Simulation summary

BN/PbI2 vdW heterojunction by r²SCAN+rVV10 with HSE06 band edges (remark: this method failed a lab check: barrier for holes) → valence-band offset (bottom layer minus the top layer) -0.0948 eV